DFT results

Task: estimate the PET-MAD-S 1.6 (machine-learned potential) result for the Al6P4SbAs(010) surface [Cm] (17.9 Å film).
Answer: E_surf 1.0 J/m²

Task: estimate the DFT-PBEsol result for neutral interstitial tungsten in tetragonal WO3 [P4/nmm] (32-atom cell) (remark: doubtful: the moment doesn't fit the electron count, so bands are partly filled on this k-mesh).
Answer: net spin magnetisation per cell 2.816 μ_B and highest spin magnetic moment among all atomic sites 1.899 μ_B

Task: estimate the DFT-PBE result for a sheet of Sn2PtSSe5 (remark: doubtful).
Answer: VBM depth below vacuum 5.6 eV

Task: estimate the DFT-PBEsol result for CaCuAlSb2 [P3m1].
Answer: electronic density of states near the Fermi level (within about 0.2 eV) 0.110 states/eV per atom

Q: What does PBE+D3(BJ) give for a 2D form of TiSSe [P3m1] (5 layers)?
A: The mean NN distance is 2.450 Å, the thickness between the outermost atoms is 26.05 Å and the average interlayer distance d is 5.763 Å.

Task: estimate the vdW-DF-cx result for the ScInN2(010) surface [C2/m] (4.8 Å film).
Answer: E_vac − EF 3.9 eV

Q: What does DFT (LDA) give for Te substituting for S in lautite (CuAsS) [Pnma] (1 in 8)?
A: The electronic density of states near the Fermi level (within about 0.4 eV) is 0.123 states/eV per atom.

Q: What does DFT-r2SCAN give for the (010) surface of PtNiGe2 [Pmn21] (5.6 Å film)?
A: The electronic density of states near the Fermi level (within about 0.2 eV) is 0.554 states/eV per atom.

Q: What does r2SCAN+rVV10 give for the CaPd2P2(100) surface [I4/mmm] (4.1 Å film)?
A: The E_vac − EF is 4.1 eV.

Q: What does PET-OMat-S (machine-learned potential) give for a substitutional aluminum impurity at the gallium site (6-fold site) in Ga3Te4 [I41/amd] (1 in 12)?
A: The substitution energy E_sub is -0.6 eV.

Q: What does DFT-r2SCAN give for the PdPb2(101) surface [I4/mcm] (6.8 Å film) (remark: doubtful: it includes the strain energy of another functional's geometry)?
A: The E_surf is 0.6 J/m².

Q: What does SevenNet-0 (machine-learned potential) give for CoNi [R-3m]?
A: The heat of formation is 0.0 eV atom⁻¹.

Q: What does DFT-PBEsol give for the Fe4Co(001) surface [I4/mmm] (14.1 Å film)?
A: The electronic density of states near the Fermi level (within about 0.2 eV) is 1.010 states/eV per atom and the highest spin magnetic moment among all atomic sites is 2.889 μ_B.

Q: What does DFT-PBEsol give for a sheet of PdNb2S6?
A: The E_vac − EF is 5.7 eV.

Task: estimate the DFT-PBEsol result for a substitutional bismuth impurity at the tin site (site 2 of 6) in AuCuSn2 [P3m1] (5.56% Bi).
Answer: lattice parameter a 4.245 Å, c lattice constant 15.76 Å, average nearest-neighbor distance at the 6-coordinate dopant site 2.850 Å and change in average atomic volume 0.745 %

Q: What does DFT-r2SCAN give for the FeSi-type RuSi(001) surface (11.8 Å film)?
A: The E_vac − EF is 4.6 eV.

Task: estimate the PET-OMat-S (machine-learned potential) result for the Ca2Bi(001) surface [I4/mmm] (8.5 Å film).
Answer: E_surf 0.4 J/m²

Task: estimate the DFT-PBEsol result for Sn3SiC4 [P-43m] (remark: doubtful: it includes the strain energy of another functional's geometry).
Answer: alloy formation enthalpy from the F-43m parent compounds SiC and SnC 62.62 meV/atom

Q: What does PET-OMat-S (machine-learned potential) give for Ni2SSe [P-6m2]?
A: The G_Hill is 16.27 GPa, the polycrystalline Young's modulus (Hill) is 46.67 GPa, the C11 is 154.4 GPa, the C12 is 107.4 GPa, the C13 is 95.60 GPa and the C33 is 161.0 GPa.

Q: What does DFT-PBEsol give for Cr3Ga [Pm-3n]?
A: The calculated band gap is 0.0 eV.

Task: estimate the DFT (LDA) result for W4Se3Te5 [Pm].
Answer: electronic density of states near the Fermi level (within about 0.4 eV) 0.277 states/eV per atom

Task: estimate the PW91 result for the rock-salt InN(001) surface (9.4 Å film).
Answer: electronic density of states near the Fermi level (within about 0.2 eV) 0.086 states/eV per atom

Q: What does DFT-PBEsol give for SnGeSi4O12 [C2]?
A: The heat of formation is -2.4 eV atom⁻¹.

Task: estimate the DFT (LDA) result for ZnSiN2 [R3m].
Answer: calculated direct band gap 0.907 eV

Q: What does DFT (LDA) give for the WN(10-10) surface [P63mc] (10.1 Å film) (remark: doubtful: it includes the strain energy of another functional's geometry)?
A: The E_surf is 1.8 J/m².

Task: estimate the rev-vdW-DF2 result for MgSn2Ge3O6 [Pmm2] (remark: doubtful: it includes the strain energy of another functional's geometry).
Answer: heat of formation -1.5 eV atom⁻¹

Task: estimate the DFT-PBEsol result for P substituting for S in a sheet of Ge2SSe (under -1.2% of biaxial strain in its plane, 25% P).
Answer: E_vac − EF 4.9 eV

Task: estimate the DFT (LDA) result for the Pb2SSe(100) surface [P4/nmm] (4.2 Å film) (remark: doubtful: it includes the strain energy of another functional's geometry).
Answer: E_surf 0.3 J/m²

Q: What does PBE+D3(BJ) give for the Ga3AsSb2(100) surface [I-4m2] (4.2 Å film) (remark: doubtful: it includes the strain energy of another functional's geometry)?
A: The E_surf is 0.6 J/m².

Task: estimate the DFT-HSE06 result for ScBi3O4Se2 [Amm2] (remark: doubtful: it includes the strain energy of another functional's geometry).
Answer: alloy formation enthalpy from the I4/mmm parent compounds Bi2O2Se and Sc2O2Se 28.25 meV/atom

Task: estimate the DFT-PBEsol result for CdCoO2 [R-3m].
Answer: heat of formation -0.7 eV atom⁻¹

Q: What does SevenNet-l3i5 (machine-learned potential) give for neutral hydrogen at an interstitial site in rutile-type SiO2 (24-atom cell, O-rich)?
A: The defect formation energy is 1.7 eV.